Crystal; System; Method; Remark; Segregation energy from an interstitial site in bulk Al (negative if bound) [eV]
H solute atom at the [1-10]-axis Σ11 symmetric tilt CSL boundary on the (113) plane of fcc Al; substituting for Al 0.3 Å from the boundary plane, one solute atom per 0.93 nm²; DFT-r2SCAN; "this method missed its lab check; the solute relaxes over 1 Å off that site"; 0.08